r²SCAN+rVV10 run on (101)-oriented alpha-cristobalite SiO2 with a silanol number of 4.9 OH/nm2 (all single silanols), reaction O-AlMe(OH)* + H2O → O-Al(OH)2* + CH4 (co-reactant's ligand exchange; following O-H* + AlMe3 → O-AlMe2* + CH4 and then O-AlMe2* + H2O → O-AlMe(OH)* + CH4; the grafted Al is bonded to one O and one OH of the surface), slab area 1.63 nm² per cell finished: lower bound on the imaginary barrier frequency ω‡ = 1052 1/cm
r²SCAN+rVV10 run on adsorbate-free β-Si3N4(0001), etch step CHF3(g) → CHF (on 1 N) + 2 F (each on 1 Si), with the surface's Si-N parted, and Si-N and Si-N formed (CHF3 breaking its C-F bond), supercell cross-section 1.50 nm² (remark: the surface is metastable, as it has a lower form; so low a frequency is only rough) finished: TS imag. freq. (lower limit) = 62 1/cm
r²SCAN+rVV10 run on Ge(111) surface with each topmost Ge atom bonded to one H atom, etch step (*Ge)SiH(OH)2 + H2O(g) → *GeH + SiH(OH)3(g) (H2O breaking the last Si-Ge back bond), supercell cross-section 1.25 nm² (remark: so low a frequency is only rough) finished: TS imag. freq. (lower limit) = 150 1/cm
r²SCAN+rVV10 run on Si(110) surface with each topmost Si atom bonded to one H atom, etch step Cl2(g) → Cl (on a further Si) + Cl (on the site's own Si and its neighbour Si), with the surface's Si-Si and Si-Si parted (the first reaction of Cl2 near the Si-Si back bond of (*Si)(*SiH)2SiCl), supercell cross-section 1.25 nm² (remark: so low a frequency is only rough) finished: TS imag. freq. (lower limit) = 111 1/cm
r²SCAN+rVV10 run on hydroxylated monoclinic HfO2(-111), with 2.3 terminal OH, 2.3 bridging OH and 2.3 H2O per nm², reaction O-H* + Hf(NMe2)4 → O-Hf(NMe2)3* + HNMe2 (first ligand exchange), 1.31 nm² cell (remark: so low a frequency is only rough) finished: lower bound on the imaginary barrier frequency ω‡ = 77 1/cm
r²SCAN+rVV10 run on monoclinic-phase ZrO2(-111) after hydroxylation, with 2.3 nm⁻² terminal OH, 2.3 nm⁻² bridging OH and 2.3 nm⁻² H2O, etch step *Zr + *OH + HF(g) + HF(g) → *Zr-F + HF(g) + H2O(g) (HF turning OH into H2O, with a second HF as the proton's relay), supercell cross-section 1.33 nm² (remark: the saddle covers only a later part of the step; so low a frequency is only rough) finished: TS imag. freq. (lower limit) = 77 1/cm
r²SCAN+rVV10 run on hydroxylated β-Ga2O3(010) (5.8 nm⁻² terminal OH, 5.8 nm⁻² bridging OH), etch step *Ga + *OH + HBr(g) → *Ga-Br + H2O(g) (HBr turning OH into H2O), supercell cross-section 1.37 nm² (remark: the saddle covers only a later part of the step; so low a frequency is only rough) finished: TS imag. freq. (lower limit) = 49 1/cm
r²SCAN+rVV10 run on clean AlAs(001)-c(4×4)β, reaction GaCl3(g) → GaCl2* + Cl* (dissociative adsorption) at the two atoms of one dimer (bare As and bare As), the dimer is the middle one of its block, 1.28 nm² cell (remark: so low a frequency is only rough) finished: lower bound on the imaginary barrier frequency ω‡ = 81 1/cm